First-principles data

crystal & space group & case & functional & remark & result \\
\hline
WTiSe2Te2 & P3m1 & - & rev-vdW-DF2 & - & electronic DOS in a window of about ±0.2 eV centered on the Fermi energy 0.362 states/eV per atom \\
B2 TiRu & - & 1.5 GPa & LDA & - & electronic DOS in a window of about ±0.2 eV centered on the Fermi energy 0.275 states/eV per atom; average electron speed at the Fermi level 6.916 10⁵ m/s; intraband plasma frequency ωp (isotropic average) 5.242 eV; direction-averaged ρλ 13.41 10⁻¹⁶ Ω m² \\
FeCoSeTe & Pmm2 & - & LAK & - & electronic DOS in a window of about ±0.2 eV centered on the Fermi energy 0.522 states/eV per atom; average electron speed at the Fermi level 3.370 10⁵ m/s \\
WZrSe3Te & P3m1 & using the WMoSe3Te cell parameters & rev-vdW-DF2 & - & electronic DOS in a window of about ±0.2 eV centered on the Fermi energy 0.380 states/eV per atom \\
ordered AlAs0.5P0.5 & R-3m & - & PBE & - & electronic DOS in a window of about ±0.2 eV centered on the Fermi energy 0.323 states/eV per atom; average electron speed at the Fermi level 7.131 10⁵ m/s; Hill-averaged shear modulus GH 47.95 GPa; VRH Young's modulus 122.4 GPa; elastic stiffness c11 153.6 GPa; elastic stiffness c12 59.31 GPa \\
SbGa3PAs3 & Pm & - & PBE+D3(BJ) & - & electronic DOS in a window of about ±0.2 eV centered on the Fermi energy 0.158 states/eV per atom \\
TaAs & P-6m2 & - & LDA (VWN) & - & electronic DOS in a window of about ±0.2 eV centered on the Fermi energy 0.146 states/eV per atom \\
Mn2PI & P3m1 & - & LDA & not the ground state & electronic DOS in a window of about ±0.2 eV centered on the Fermi energy 1.226 states/eV per atom; average electron speed at the Fermi level 1.463 10⁵ m/s; spin polarization around the Fermi energy -61.66 %; highest spin magnetic moment among all atomic sites 3.940 Bohr magnetons \\